Computed values

DFT (r2SCAN) predicts that an ultrathin sheet of WSe$_{2}$ has an EA of 3.55 eV.
DFT (r2SCAN) gives a sheet of WS2 an EA of 3.83 eV.
PBE+D3(BJ) predicts that an ultrathin sheet of Sb$_{2}$SeTe$_{2}$ (parallel-stacked bilayer, Te on top of Te) (remark: doubtful) has an EA of 4.90 eV.
DFT (PBEsol) predicts that an ultrathin sheet of WTe$_{2}$ has an EA of 3.58 eV.
DFT-LDA predicts that a sheet of Y2Te2Se (two layers, parallel, Te over Y) has an EA of 5.27 eV.
PBE+D3(BJ) predicts that an ultrathin sheet of ZnSnSe$_{2}$ (remark: doubtful) has an EA of 4.82 eV.
HSE06@PBE gives an ultrathin sheet of WSSe (remark: doubtful) an EA of 2.90 eV.
HSE06+D3(BJ) predicts that a sheet of InGaSSe (two layers, parallel, Se over S) (remark: doubtful) has an EA of 4.51 eV.
DFT-LDA predicts that an ultrathin sheet of MoSTe (bilayer, one layer rotated by 180°, S directly above Mo) (remark: doubtful) has an EA of 3.54 eV.
vdW-DF-cx gives an ultrathin sheet of ordered In$_{0.5}$Ga$_{0.5}$Te (bilayer, 0° twist, Te at the hollow site) (remark: doubtful) an EA of 3.87 eV.
RPBE+D3 gives an ultrathin sheet of Bi$_{2}$Te$_{3}$ an EA of 4.30 eV.
vdW-DF2 gives a sheet of ScSbSeTe2 (two layers, parallel, Te over Se) (remark: doubtful: the smearing may have much effect on the result) an EA of 5.70 eV.
r2SCAN+rVV10 predicts that an ultrathin sheet of MoTe$_{2}$ (parallel-stacked bilayer, Te on top of Te) has an EA of 3.86 eV.
DFT-LDA gives an ultrathin sheet of BiSbSe$_{2}$Te an EA of 4.89 eV.
DFT-LDA predicts that an ultrathin sheet of ZrS$_{2}$ (two stacked monolayers, same orientation, sulfur above deeper-lying sulfur) has an EA of 5.61 eV.
PBE+D3(BJ) gives an ultrathin sheet of MoSeTe (remark: doubtful) an EA of 3.38 eV.
optB88-vdW gives an ultrathin sheet of WSeTe (remark: doubtful) an EA of 4.23 eV.
PBE+D3(BJ) predicts that an ultrathin sheet of ordered InTe$_{0.5}$Se$_{0.5}$ (2L, parallel, top-layer Se over bottom-layer Te) (remark: doubtful) has an EA of 4.16 eV.
PBE+D3(BJ) predicts that an ultrathin sheet of Bi$_{2}$MnTe$_{4}$ (180°-twisted bilayer, Te-on-Te stacking) has an EA of 4.06 eV.
hybrid DFT (HSE06) gives an ultrathin sheet of Bi$_{2}$PbTe$_{4}$ (two stacked monolayers, same orientation, tellurium above deeper-lying tellurium) an EA of 4.34 eV.
DFT-LDA gives an ultrathin sheet of BiSbSeTe$_{2}$ an EA of 4.63 eV.
rVV10 gives an ultrathin sheet of ordered In$_{0.5}$Ga$_{0.5}$S (remark: doubtful) an EA of 4.71 eV.
r2SCAN+D3(BJ) gives an ultrathin sheet of In$_{2}$S$_{3}$ (180°-twisted bilayer, S-on-S stacking) an EA of 5.91 eV.
rSCAN predicts that a sheet of PtSSe (remark: doubtful) has an EA of 4.97 eV.